DFT results

1. yttrium aluminum garnet (Y3Al5O12), palladium substituting for aluminum, 16a site, 6-fold coordinated by O, average neighbour distance 1.92 Å, with elemental reservoirs: DFT-HSE06 (remark: a hybrid suits this metal reservoir poorly; not checked against measurements) defect formation energy with EF halfway between the VBM and CBM 7.89 eV, favored charge state for the Fermi level at the gap center 0.00 e, defect formation energy of the +1 charge state for EF at the valence band edge 5.07 eV, defect formation energy of the 0 charge state for EF at the valence band edge 7.89 eV, defect formation energy of the -1 charge state for EF at the valence band edge 11.24 eV, defect formation energy of the -2 charge state for EF at the valence band edge 16.41 eV